First-principles data

* interstitial H in amorphous InGaZnO4, mean over O sites bonded to 2 Ga + 1 Zn: DFT (r2SCAN) (remark: a learned potential made the glass; not checked against measurements) ΔE relative to the O-site average, q = +1 -0.02 eV